formula & space group & theory & remark & top zone-centre optical mode [cm^-1] \\
\hline
MgCdZn$_{2}$Te$_{4}$ & No. 8 & PBEsol & without LO-TO splitting & 264 \\
Cu$_{3}$BrI$_{2}$ & No. 44 & PBE & without LO-TO splitting & 147 \\
Cd$_{4}$HgSSe$_{4}$ & No. 160 & PET-OMat-S (machine-learned potential) & without LO-TO splitting & 255 \\
Au$_{5}$CuSn$_{6}$ & No. 164 & PBEsol & without LO-TO splitting & 217 \\
PtPdGeSi & No. 11 & PET-OMat-S (machine-learned potential) & without LO-TO splitting & 352 \\
InGaSbBi & R3m & LDA & without LO-TO splitting & 197 \\
Fe$_{2}$Ni$_{2}$AsP & No. 166 & PET-OMat-S (machine-learned potential) & without LO-TO splitting & 391 \\
SnSi$_{2}$Ge$_{3}$ & No. 156 & SevenNet-l3i5 (machine-learned potential) & without LO-TO splitting & 333 \\
SrCaPCl & No. 123 & MACE-MPA-0+D3(BJ) (machine-learned potential) & without LO-TO splitting & 229 \\
Cu$_{2}$InAlO$_{4}$ & No. 12 & SevenNet-0 (machine-learned potential) & without LO-TO splitting & 671 \\
HfSn$_{2}$Se$_{6}$ & No. 12 & PET-OMat-S+D3(BJ) (machine-learned potential) & without LO-TO splitting & 237 \\
In$_{2}$Ga$_{2}$AlP$_{5}$ & No. 160 & PET-OMAD-S (machine-learned potential) & without LO-TO splitting & 433 \\
HgZnSeTe & No. 160 & Stillinger-Weber (force field) & without LO-TO splitting & 306 \\
CrFeTe2 & P-3m1 & SevenNet-0 (machine-learned potential) & without LO-TO splitting & 172 \\
SnGe$_{2}$SeTe$_{2}$ & No. 156 & PET-OMAD-S (machine-learned potential) & without LO-TO splitting & 176 \\
FeCoPt2 & Pmmm & PET-OMat-S (machine-learned potential) & without LO-TO splitting & 250 \\
Mg$_{3}$Zn$_{2}$O$_{5}$ & No. 12 & SevenNet-l3i5 (machine-learned potential) & without LO-TO splitting & 521 \\
TaNbN & P3m1 & PBEsol & without LO-TO splitting & 560 \\
TaNbB$_{2}$ & No. 38 & PET-OMAD-S (machine-learned potential) & without LO-TO splitting & 597 \\
LiB$_{2}$C$_{4}$ & No. 38 & PET-OMAD-S (machine-learned potential) & without LO-TO splitting & 1251 \\
TiMoN & I-4m2 & PET-OMAD-S (machine-learned potential) & without LO-TO splitting & 660 \\
CoNiB$_{2}$ & No. 38 & PBE & without LO-TO splitting & 747 \\
Ni2GeSi & Pmc21 & SevenNet-l3i5 (machine-learned potential) & without LO-TO splitting & 347 \\
Pb$_{2}$Sn$_{4}$Se$_{3}$Te$_{3}$ & No. 10 & PBEsol & without LO-TO splitting & 144 \\
Ti$_{2}$Mo$_{2}$CN & No. 119 & PET-OMat-S (machine-learned potential) & without LO-TO splitting & 725 \\
Sc$_{3}$Ga$_{2}$N$_{5}$ & No. 12 & PBEsol & without LO-TO splitting & 661 \\
NiCu$_{2}$Al & No. 166 & MACE-MPA-0 (machine-learned potential) & without LO-TO splitting & 314 \\
NbW$_{2}$Mo$_{3}$ & No. 38 & MACE-MPA-0 (machine-learned potential) & without LO-TO splitting & 246 \\
Cd5SeTe4 & R3m & SevenNet-0 (machine-learned potential) & without LO-TO splitting & 162 \\
IrCuGe$_{2}$ & No. 58 & PET-MAD-S 1.6 (machine-learned potential) & without LO-TO splitting & 267 \\
Cu$_{2}$InGaO$_{4}$ & No. 164 & PBEsol & without LO-TO splitting & 731 \\
Zn2SeTe & P3m1 & LDA & without LO-TO splitting & 224 \\